First-principles data

1. LaFeRuP2 (space group I-4m2): DFT-r2SCAN La 5d PDOS per atom integrated over occupied states 2.2, band center ε_5d − EF of occupied La states -2.94 eV, La 4f PDOS per atom integrated over occupied states 0.2, band center ε_4f − EF of occupied La states -1.89 eV, Fe 3d PDOS per atom integrated over occupied states 7.0, band center ε_3d − EF of occupied Fe states -1.88 eV
2. C4H16N2O10 (space group P-1, #2): r²SCAN+rVV10 N 2p PDOS per atom integrated over occupied states 3.8, band center ε_2p − E_VBM of occupied N states -7.41 eV
3. Hf3RhPd2Al3 (space group P-62m, #189): DFT-r2SCAN Al 3p PDOS per atom integrated over occupied states 2.3, band center ε_3p − EF of occupied Al states -3.25 eV
4. FeRh6Ir (space group P4/mmm, #123): DFT-r2SCAN Fe 3d PDOS per atom integrated over occupied states 6.4, band center ε_3d − EF of occupied Fe states -3.67 eV, Rh 4d PDOS per atom integrated over occupied states 8.2, band center ε_4d − EF of occupied Rh states -3.11 eV, Ir 5d PDOS per atom integrated over occupied states 7.8, band center ε_5d − EF of occupied Ir states -3.74 eV
5. K3EuF7 (space group Cm, #8): DFT-r2SCAN F 2p PDOS per atom integrated over occupied states 5.6, band center ε_2p − E_VBM of occupied F states -1.17 eV
6. BaTi2O5 (space group C2, #5): DFT-r2SCAN Ba 5p PDOS per atom integrated over occupied states 5.9, band center ε_5p − E_VBM of occupied Ba states -10.25 eV, Ti 3d PDOS per atom integrated over occupied states 2.0, band center ε_3d − E_VBM of occupied Ti states -3.09 eV, O 2p PDOS per atom integrated over occupied states 5.0, band center ε_2p − E_VBM of occupied O states -2.29 eV
7. HgNiPuO6 (space group C2/c, #15): r²SCAN+U Hg 5d PDOS per atom integrated over occupied states 9.7, band center ε_5d − E_VBM of occupied Hg states -5.00 eV, Ni 3d PDOS per atom integrated over occupied states 8.0, band center ε_3d − E_VBM of occupied Ni states -3.50 eV, Pu 6d PDOS per atom integrated over occupied states 1.6, band center ε_6d − E_VBM of occupied Pu states -3.93 eV
8. Y5Mg16Cu5 (space group Cmcm, #63): DFT-r2SCAN Y 4d PDOS per atom integrated over occupied states 2.5, band center ε_4d − EF of occupied Y states -1.60 eV, Cu 3d PDOS per atom integrated over occupied states 9.8, band center ε_3d − EF of occupied Cu states -3.23 eV
9. Sr2MnPt3Sn4 (space group P-4m2, #115): DFT-r2SCAN Sn 5p PDOS per atom integrated over occupied states 3.1, band center ε_5p − EF of occupied Sn states -2.99 eV
10. La6Ir3Sn (space group P2_1/m, #11): DFT-r2SCAN La 5d PDOS per atom integrated over occupied states 2.1, band center ε_5d − EF of occupied La states -2.20 eV, La 4f PDOS per atom integrated over occupied states 0.2, band center ε_4f − EF of occupied La states -2.11 eV, Ir 5d PDOS per atom integrated over occupied states 8.0, band center ε_5d − EF of occupied Ir states -2.66 eV
11. CsRhP2S7 (space group C2, #5): r²SCAN+rVV10 Cs 5p PDOS per atom integrated over occupied states 6.0, band center ε_5p − E_VBM of occupied Cs states -7.68 eV, Rh 4d PDOS per atom integrated over occupied states 7.9, band center ε_4d − E_VBM of occupied Rh states -2.35 eV, P 3p PDOS per atom integrated over occupied states 2.8, S 3p PDOS per atom integrated over occupied states 4.5
12. SrRu4Sn6 (space group I-42m, #121): DFT-r2SCAN Ru 4d PDOS per atom integrated over occupied states 7.6, band center ε_4d − EF of occupied Ru states -1.89 eV, Sn 5s PDOS per atom integrated over occupied states 1.4, band center ε_5s − EF of occupied Sn states -7.13 eV, Sn 5p PDOS per atom integrated over occupied states 2.5, band center ε_5p − EF of occupied Sn states -2.65 eV
13. Sc4AuGeC2 (space group P-6m2): DFT-r2SCAN Sc 3d PDOS per atom integrated over occupied states 1.7, Au 5d PDOS per atom integrated over occupied states 9.7, band center ε_5d − EF of occupied Au states -4.95 eV, Ge 4s PDOS per atom integrated over occupied states 1.6, band center ε_4s − EF of occupied Ge states -8.09 eV, Ge 4p PDOS per atom integrated over occupied states 3.0
14. HfTiZnIn (space group P4mm): DFT-r2SCAN In 5s PDOS per atom integrated over occupied states 1.1, band center ε_5s − EF of occupied In states -6.32 eV, In 5p PDOS per atom integrated over occupied states 2.4, band center ε_5p − EF of occupied In states -3.19 eV
15. K4Mn3F12 (space group I4_1/amd, #141): r²SCAN+U K 3p PDOS per atom integrated over occupied states 6.0, band center ε_3p − E_VBM of occupied K states -12.34 eV, Mn 3d PDOS per atom integrated over occupied states 4.9, band center ε_3d − E_VBM of occupied Mn states -3.34 eV, F 2p PDOS per atom integrated over occupied states 5.7, band center ε_2p − E_VBM of occupied F states -4.25 eV
16. V2Mo2Al (space group C2/m, #12): DFT-r2SCAN V 3d PDOS per atom integrated over occupied states 3.9, band center ε_3d − EF of occupied V states -1.45 eV, Mo 4d PDOS per atom integrated over occupied states 5.4, band center ε_4d − EF of occupied Mo states -2.21 eV, Al 3p PDOS per atom integrated over occupied states 2.4, band center ε_3p − EF of occupied Al states -2.84 eV
17. WPd4Pt (space group P2/m): DFT-r2SCAN W 5d PDOS per atom integrated over occupied states 4.7, band center ε_5d − EF of occupied W states -3.30 eV, Pd 4d PDOS per atom integrated over occupied states 9.2, band center ε_4d − EF of occupied Pd states -2.96 eV, Pt 5d PDOS per atom integrated over occupied states 8.9, band center ε_5d − EF of occupied Pt states -3.86 eV
18. CaMn2HfO6 (space group R3, #146): r²SCAN+U Mn 3d PDOS per atom integrated over occupied states 5.0, band center ε_3d − E_VBM of occupied Mn states -3.93 eV, Hf 5d PDOS per atom integrated over occupied states 1.7, band center ε_5d − E_VBM of occupied Hf states -4.67 eV, O 2p PDOS per atom integrated over occupied states 5.1, band center ε_2p − E_VBM of occupied O states -3.75 eV
19. vacancy-ordered double perovskite K2TiCl6 (space group Fm-3m): r²SCAN+rVV10 K 3p PDOS per atom integrated over occupied states 6.0, band center ε_3p − E_VBM of occupied K states -11.61 eV, Ti 3d PDOS per atom integrated over occupied states 2.4, Cl 3p PDOS per atom integrated over occupied states 5.5, band center ε_3p − E_VBM of occupied Cl states -1.61 eV
20. TiPdCuAl (space group F-43m, #216): DFT-r2SCAN Ti 3d PDOS per atom integrated over occupied states 2.9, band center ε_3d − EF of occupied Ti states -2.09 eV, Pd 4d PDOS per atom integrated over occupied states 9.2, band center ε_4d − EF of occupied Pd states -4.11 eV, Cu 3d PDOS per atom integrated over occupied states 9.7, band center ε_3d − EF of occupied Cu states -3.42 eV
21. BaSr6Zn2 (space group C2/m, #12): DFT-r2SCAN Ba 5p PDOS per atom integrated over occupied states 6.0, band center ε_5p − EF of occupied Ba states -14.52 eV, Zn 3d PDOS per atom integrated over occupied states 10, band center ε_3d − EF of occupied Zn states -7.11 eV
22. Sc4ZnSnO (space group Cmcm, #63): DFT-r2SCAN Sc 3d PDOS per atom integrated over occupied states 1.9, band center ε_3d − EF of occupied Sc states -1.96 eV, Zn 3d PDOS per atom integrated over occupied states 9.9, band center ε_3d − EF of occupied Zn states -7.00 eV, Sn 5s PDOS per atom integrated over occupied states 1.4, band center ε_5s − EF of occupied Sn states -8.00 eV
23. AgHg6F12 (space group R-3, #148): DFT-r2SCAN Ag 4d PDOS per atom integrated over occupied states 9.9, band center ε_4d − EF of occupied Ag states -1.67 eV, Hg 5d PDOS per atom integrated over occupied states 9.9, band center ε_5d − EF of occupied Hg states -6.17 eV, F 2p PDOS per atom integrated over occupied states 5.7, band center ε_2p − EF of occupied F states -5.06 eV
24. La3GaI3 (space group I4132): r²SCAN+rVV10 La 5d PDOS per atom integrated over occupied states 2.1, band center ε_5d − EF of occupied La states -2.26 eV, La 4f PDOS per atom integrated over occupied states 0.1, band center ε_4f − EF of occupied La states -2.00 eV, Ga 4s PDOS per atom integrated over occupied states 1.2, band center ε_4s − EF of occupied Ga states -5.42 eV
25. ScSb3S6 (space group P2_1/m, #11): r²SCAN+rVV10 Sc 3d PDOS per atom integrated over occupied states 1.6, Sb 5s PDOS per atom integrated over occupied states 1.8, band center ε_5s − E_VBM of occupied Sb states -8.63 eV, Sb 5p PDOS per atom integrated over occupied states 2.4, S 3p PDOS per atom integrated over occupied states 4.6, band center ε_3p − E_VBM of occupied S states -3.07 eV
26. C24H18N10O10 (space group P-1, #2): r²SCAN+rVV10 N 2p PDOS per atom integrated over occupied states 2.9, band center ε_2p − E_VBM of occupied N states -5.42 eV
27. NiPdCl6 (space group P-31c): r²SCAN+U+rVV10 Ni 3d PDOS per atom integrated over occupied states 8.3, band center ε_3d − E_VBM of occupied Ni states -2.89 eV, Pd 4d PDOS per atom integrated over occupied states 8.3, band center ε_4d − E_VBM of occupied Pd states -3.68 eV, Cl 3p PDOS per atom integrated over occupied states 5.3, band center ε_3p − E_VBM of occupied Cl states -2.01 eV
28. Ce4GePo3 (space group I4/mmm, #139): r²SCAN+rVV10 Ce 5d PDOS per atom integrated over occupied states 2.0, band center ε_5d − EF of occupied Ce states -2.71 eV, Ce 4f PDOS per atom integrated over occupied states 1.2, band center ε_4f − EF of occupied Ce states -0.69 eV, Ge 4s PDOS per atom integrated over occupied states 1.4, band center ε_4s − EF of occupied Ge states -7.77 eV
29. La3Pd7Ag2 (space group R-3m, #166): DFT-r2SCAN Ag 4d PDOS per atom integrated over occupied states 9.8, band center ε_4d − EF of occupied Ag states -5.20 eV
30. Ce9Ni26P12 (space group P-6m2): DFT-r2SCAN P 3p PDOS per atom integrated over occupied states 3.7, band center ε_3p − EF of occupied P states -4.65 eV
31. Sr3Au2Zn9 (space group Immm, #71): DFT-r2SCAN Au 5d PDOS per atom integrated over occupied states 9.8, band center ε_5d − EF of occupied Au states -4.83 eV, Zn 3d PDOS per atom integrated over occupied states 10, band center ε_3d − EF of occupied Zn states -7.45 eV
32. Rb4Ta2S11 (space group Pca2_1, #29): r²SCAN+rVV10 Rb 4p PDOS per atom integrated over occupied states 6.0, band center ε_4p − E_VBM of occupied Rb states -10.39 eV, Ta 5d PDOS per atom integrated over occupied states 3.7, S 3p PDOS per atom integrated over occupied states 4.5, band center ε_3p − E_VBM of occupied S states -2.66 eV